First-principles data

I⁺ + Ga + 2e⁻ channel in the electron ionization of gas-phase GaI; B2GP-PLYP-D3(BJ)//ωB97X-D3(BJ) (remark: not checked against measurements); thermodynamic threshold (T = 0 K) 13.78 eV
InGaZnO4 (amorphous, quench rate = 270 K/ps), In atom (bonded to 6 O; 3.69 Å from the defect) at interstitial H (charge -1; as H on metal; nearest metals Ga at 1.6 Å, Zn at 2.5 Å, Zn at 2.8 Å, Ga at 3.1 Å and Ga at 3.2 Å); HSE06 on r2SCAN geometries (remark: such values missed their lab check, which had only other elements; a learned potential made the glass; usually not the lowest form at this charge; the sign means little, as η is near 1); ¹¹⁵In C_Q 171 MHz
gas-phase dissociation AlMe2(OMe) → AlMe2 + OCH3; B2GP-PLYP-D3(BJ)//ωB97X-D3(BJ) (remark: not checked against measurements); D_0 5.01 eV
freestanding (011)-oriented Hf0.5Zr0.5O2 thin film 8 cation layers thick, cut from the ferroelectric orthorhombic Pca2_1 phase, c-axis polarization, alternating hafnium and zirconium planes, H2O uptake of 3 per 37 Å² per side; r2SCAN+rVV10 (remark: this method missed its lab check; includes the effect of the field from its faces' net charge; rough, as the bare film leaves this phase); ΔE per adsorbed H2O with respect to the clean film (negative when adsorption is favored) -1.266 eV
Cu2O(100) with 5.6 bridging OH per nm² (a model of copper's native oxide) versus amorphous SiO2 with 4.1 OH per nm², initial uptake of HfCl4 after the inhibitor butanethiol (100 Pa; a layer with a one-molecule gap in each cell wherever it stays), precursor at 10 Pa; transition-state theory on HSE06-D3(BJ)//r2SCAN+rVV10 (no better than guessing on published processes) (remark: r2SCAN+rVV10 missed its lab check on sticking probabilities; first steps on ideal surfaces, not a film's selectivity; one patch of a glass that a learned potential made; the slab has a lower form; this approach missed its lab check on selectivity); orders of magnitude in uptake-rate ratio, oxidized Cu over SiO2, at 150 °C -8.7; orders of magnitude in uptake-rate ratio, oxidized Cu over SiO2, at 250 °C -7.9; orders of magnitude in uptake-rate ratio, oxidized Cu over SiO2, at 350 °C -7.3
amorphous indium gallium zinc oxide with an atomic ratio of In:Ga:Zn = 2:2:1, O atom (bonded to 1 In, 1 Ga and 2 Zn; 3.49 Å from the defect) at interstitial H (charge +1; as a hydroxyl; nearest metals Zn at 2.3 Å, Zn at 2.5 Å, In at 2.7 Å, Ga at 2.9 Å and Ga at 3.0 Å); r²SCAN (remark: not checked against measurements; a learned potential made the glass; includes a lasting rearrangement of the glass; without the cell's charged background, about 0.2 eV higher per unit of positive charge; with the core hole its sign may differ); O 1s BE shift (initial state only) vs. mean O BE of the defect-free film 0.27 eV; initial-state O 1s core-level binding energy shift relative to the same atom in the defect-free structure 0.17 eV
gaseous AuF2, name: gold difluoride; PBE0-D3(BJ)//ωB97X-D3(BJ) (remark: not checked against measurements); ionization energy (adiabatic) 11.91 eV; EA (vertical) 3.96 eV; vertical electron detachment energy of the anion 4.40 eV
amorphous HfO2 with 6.7 OH per nm², reaction [C2H5S]* + HfCp(NMe2)3 → NMe2* + [C2H5S]Hf(C5H5)(NMe2)2 (HfCp(NMe2)3 = (cyclopentadienyl)tris(dimethylamido)hafnium) at a full inhibitor layer of ethanethiol (bound by EtSH + OH* → C2H5S* + H2O; 3.3 per nm²), 1.19 nm² cell, gas at 10 Pa; transition-state theory on optB88-vdW//r2SCAN+rVV10 (remark: not checked against measurements; an unconfirmed saddle; one patch of a glass that a learned potential made; the separated products may be too high; with estimated vibrations); base-10 logarithm of the per-site net rate in s⁻¹ at 150 °C, assuming no competing reactions -8.4; base-10 logarithm of the per-site net rate in s⁻¹ at 250 °C, assuming no competing reactions -7.7; base-10 logarithm of the per-site net rate in s⁻¹ at 350 °C, assuming no competing reactions -7.1
Y + Ag system (two neutral atoms in free space), lowest electronic state found, relative to the separated-atom limit; scalar-relativistic ωB97M-V (remark: not checked against measurements); interaction energy at a separation of 0.7 Å 912.4 eV; interaction energy at a separation of 0.8 Å 546.6 eV; interaction energy at a separation of 0.9 Å 327.9 eV; interaction energy at a separation of 1 Å 201.6 eV; interaction energy at a separation of 1.1 Å 127.2 eV; interaction energy at a separation of 1.2 Å 81.95 eV
gas-phase reaction In(CF3)Cl2 → InCl2 + CF3; a collision-limit estimate on ωB97M(2)//PBE0-D3(BJ) (remark: not checked against measurements); log10 of an upper bound on the high-pressure rate constant in s⁻¹ at 200 °C -7.4; log10 of an upper bound on the high-pressure rate constant in s⁻¹ at 300 °C -2.9; log10 of an upper bound on the high-pressure rate constant in s⁻¹ at 400 °C 0.2
missing oxygen atom in amorphous In-Ga oxide with an In-to-Ga atomic ratio of 2:1, averaged across sites; DD-PBE0 + transition-state theory with r2SCAN prefactors (remark: a learned potential made the glass; not checked against measurements; only 16 of 32 sites gave a value; in r2SCAN it would probably ionise first at most sites; a larger cell would probably lower r2SCAN's barrier at most sites); log10 vacancy hopping rate [s⁻¹], lowest-Ea jump, charge 0, 100 °C -14.4; log10 vacancy hopping rate [s⁻¹], lowest-Ea jump, charge 0, 250 °C -6.4; log10 vacancy hopping rate [s⁻¹], lowest-Ea jump, charge 0, 400 °C -2.0
amorphous In-Ga-Zn oxide (In:Ga:Zn = 1:3:2), O atom (bonded to 2 Ga; 1.70 Å from the defect) at interstitial H (charge -1; as a hydroxyl; nearest metals Ga at 2.3 Å, Zn at 2.6 Å, Ga at 2.7 Å, Zn at 2.9 Å and Zn at 3.3 Å); r²SCAN (remark: not checked against measurements; a learned potential made the glass; metals trap two of the electrons, and in HSE06 such forms are almost never as stable as charge +1; without the cell's charged background, about 0.2 eV higher per unit of positive charge; with the core hole its sign may differ); O 1s BE shift (initial state only) vs. mean O BE of the defect-free film -0.27 eV; initial-state O 1s core-level binding energy shift relative to the same atom in the defect-free structure 0.16 eV
(10-10)-plane 180° domain wall of wz-Zn0.917Ca0.083O, IDB* zigzag wall, one random alloy configuration, 216-site supercell; r2SCAN on r2SCAN+rVV10 geometries (remark: not checked against measurements); areal energy density of the domain wall 132 mJ/m²; average barrier to domain-wall displacement by one step with the wall constrained to stay planar 225 mJ/m²
gas-phase reaction HF + Si(OCH3)(OSiH3)3 → Si(OH)(OSiH3)3 + CH3F, second reactant: a molecular model of a methoxy group; surface modeled: silica; ωB97X-D3(BJ); entropy change from separated reactants to the transition state on the singlet potential energy surface at 298 K and 1 bar -151.9 J/(mol K); zero-point energy correction to the activation enthalpy from separated reactants (singlet pathway) -2.7 kJ/mol
(101) surface of α-cristobalite SiO2 with a single-silanol density of 4.9 nm⁻², Se atom (in C6H17HfN2Se; bonded to H and Hf; accepting an H bond from O) of the adsorbed product of the step O-Hf(NEtMe)3* + H2Se → O-Hf(NEtMe)2(SeH)* + HNEtMe (earlier: Hf(NEtMe)4 binds at O-H and loses NEtMe as HNEtMe), coverage 0.61 × 10¹⁴ cm⁻²; r2SCAN+rVV10 (remark: the product may have lower forms); d(Se–H) 1.47 angstrom; d(Se–Hf) 2.64 angstrom; length of the hydrogen bond accepted from oxygen, measured between H and the acceptor 2.27 angstrom; perpendicular height above the outermost heavy atom of the adsorbate-free substrate 2.0 angstrom
Cu2O(100) with 5.6 bridging OH per nm² (a model of copper's native oxide), tetrakis(tert-butoxo)hafnium adsorbed, 1.43 nm² cell; rev-vdW-DF2//r2SCAN+rVV10 (remark: not checked against measurements; crowded by its periodic images; includes a rearrangement of the surface); molecular adsorption energy (negative if bound) -0.86 eV
gaseous NiF(acac), name: (acetylacetonato)fluoronickel; PBE0-D3(BJ)//ωB97X-D3(BJ) (remark: not checked against measurements; the double hybrid and the other functionals disagree); EA (vertical) 1.00 eV
interstitial O near the interface of amorphous HfO2 on amorphous InGaZnO4, 1.4 Å into the amorphous InGaZnO4 from interface 1, bonded to 1 O at charge +2, bonded to 1 Ga + 3 Zn at charge -2; TASK (remark: one site in one model; shallow levels aren't counted; includes a wider rearrangement of the stack; the defect moves or rebonds away from this site); preferred charge state for a Fermi level at the valence band top of amorphous InGaZnO4 2 e; q(EF = E_CBM), a-InGaZnO4 -2 e
otherwise bare Si(001)-(2×1), reaction CH3* + H* → CH4(g) (recombinative desorption) at the two atoms of one dimer (Si-CH3 and Ge-H), surface supercell of 2.36 nm²; transition-state theory on r2SCAN+rVV10 (remark: this method missed its lab check on barriers; a higher saddle may lie on the way; other bonds change too; the surface rearranged as it relaxed); log10 of k in 1/s for the activated step at a temperature of 400 °C -3.5; log10 of k in 1/s for the activated step at a temperature of 600 °C 0.5; log10 of k in 1/s for the activated step at a temperature of 800 °C 2.9; log10 of k in 1/s for the activated step at a temperature of 1000 °C 4.6
Ir(PF3)2* dissociation into Ir(PF3)* and PF3* on Ir(111); rev-vdW-DF2 (remark: this method puts whole depositions too far uphill); energy of reaction with all species adsorbed separately 0.03 eV
ZrCl4 on the bare platinum (111) surface, molecularly adsorbed at 0.94 per nm²; r2SCAN+rVV10 (remark: this method missed its lab check); adsorption energy (negative if bound) -2.10 eV
Ru(0001)-p(2×2)-O (θ = 1/4, hcp sites), surface O atom (bonded to 3 Ru, and to Zr of the adsorbate; 0.2 Å above the adsorbate-free surface's top heavy atom) beside intact adsorbed ZrCl4, coverage 0.99 × 10¹⁴ cm⁻²; r2SCAN on r2SCAN+rVV10 geometries; net Bader charge of the oxygen atom in the ground state -1.07 e; Bader atomic charge q(O) in the core-hole final state, hole charge counted -0.74 e
step in which surface-bound Al(N(CH3)2)2 and ScCl3 react to leave Al(N(CH3)2)2Cl and ScCl2 bound to the (111) face of Al3Sc terminated by aluminum and scandium; RPBE//rev-vdW-DF2 (remark: this method puts whole depositions too far uphill); energy of reaction with all species adsorbed separately 0.85 eV
anatase TiO2 supercell of 8 formula units with 1 In and 1 V substituting for Ti, lowest arrangement found, stress-free, space group Cmm2; DD-PBE0 on r2SCAN+rVV10 geometries (remark: not checked against measurements); calculated energy band gap 3.30 eV
polar orthorhombic (Pca21) ZrO2 with La on 6.25% of the cation sites, Ce on 3.12% of the cation sites and compensating vacancies on 1.56% of the O sites, stress-free, one quasi-random Zr29La2CeO63 cell; r²SCAN (remark: not checked against measurements); a-axis lattice constant 5.319 angstrom; unit-cell parameter b 5.112 angstrom; c-axis lattice constant 5.164 angstrom
cubic Ge (Fd-3m), Sn_Ge at the 90° Shockley partial, Burgers vector 1/6⟨112⟩, line along ⟨110⟩, glide plane (111), core structure: glide set, with the single-period reconstruction, one defect per 16.1 Å of line; r²SCAN (remark: this method missed its lab check in Si); defect–dislocation binding energy at EF = EV + 0.02 eV, positive for attraction 0.35 eV; defect–dislocation binding energy at EF = EV + 0.25 eV, positive for attraction 0.35 eV
Be + Hg system (two neutral atoms in free space), lowest-lying state found, unrestricted orbitals; scalar-relativistic ωB97M-V (remark: unlike r2SCAN's); number of spin-up minus spin-down electrons with the atoms 1.5 Å apart 0.00
gaseous CHF2CHF2, name: 1,1,2,2-tetrafluoroethane; ωB97X-D3(BJ); C–F bond length 1.355 angstrom; C–H bond length 1.094 angstrom; C–C interatomic distance 1.528 angstrom
fcc Cu(111) / Pd3Si-terminated Fe2P-type Pd2Si(0001) junction, stack given from the bottom upwards, 7:1 matched surface cells, coherency strain up to 1.7%, azimuthal misorientation 10° between successive crystals' close-packed rows; r2SCAN + Landauer transport (remark: this method missed its lab check on sharp joins of pure metals; an idealized interface); AR 2.01 fΩ m²; ⟨R⟩ for electrons impinging from the bottom Cu lead 74.4 %; mean reflection probability, electrons incident from upper Pd2Si 41.1 %; Landauer conductance divided by cross-sectional area 0.2873 ×10¹⁵ S/m²
bixbyite In2O3 (Ia-3), Zn interstitial defect (Zn_{i}), in the q = +2 charge state; HSE06; Zn–In distance (2nd to 4th nearest In atoms) 2.66 angstrom; Zn–In stretching force constant for the 2nd to 4th nearest In atoms 5.5 eV/Å²
CH2CCCHCHCHCO* dissociation into CH2CCCHCHCH* and CO* on Rh(211); rev-vdW-DF2 (remark: this method missed its lab check); reaction barrier measured from the adsorbed reactant 0.50 eV
hydroxylated MgO(111) with a bridging OH surface density of 13.1 per nm², reaction O-H* + MgCp2 → O-Mg(C5H5)* + CpH (first ligand exchange), surface supercell of 0.91 nm²; transition-state theory on HSE06-D3(BJ)//r2SCAN+rVV10 (remark: r2SCAN+rVV10 missed its lab check on barriers; a higher saddle may lie on the way; crowded by its periodic images); log10 of the rate constant in s⁻¹ from the adsorbed state at 100 °C 0.9; log10 of the rate constant in s⁻¹ from the adsorbed state at 200 °C 3.5; log10 of the rate constant in s⁻¹ from the adsorbed state at 300 °C 5.1; log10 of the rate constant in s⁻¹ from the adsorbed state at 400 °C 6.3